Calculated properties

| Crystal | System | Theory | Remark | Result |
|---|---|---|---|---|
| gaseous CCl3O⁻ | singlet, anion of: trichloromethoxy radical | ωB97X-D3(BJ) | - | q_Hirshfeld per Cl atom -0.24 e; net Hirshfeld charge on the C atom 0.07 e; net Hirshfeld charge on the O atom -0.35 e |
| gaseous CHCl=CHCl⁺ | doublet, cation of: (Z)-1,2-dichloroethylene | ωB97X-D3(BJ) | the ion is twisted about the double bond | q_Hirshfeld per Cl atom 0.28 e; charge on each CH unit by Hirshfeld partitioning 0.21 e; Hirshfeld spin population ρ_spin of each Cl 0.23; spin population of each CH moiety from Hirshfeld analysis 0.26 |